Calculated properties

LiAuAs2 in C2/m / DFT-r2SCAN / enthalpy of formation -0.4 eV atom⁻¹
LaGa4 in I4/mmm / DFT (LDA) / density of electronic states g(E) within roughly 0.2 eV on either side of the Fermi level 0.364 states/eV per atom
Zr5Hg in P4/mmm / MS-PBEl / density of electronic states g(E) within roughly 0.2 eV on either side of the Fermi level 1.175 states/eV per atom
CuHg₂InSe₄ in I-4, +1% biaxial strain in the (001) plane / r²SCAN+D3(BJ) / theoretical band-gap energy 0.0 eV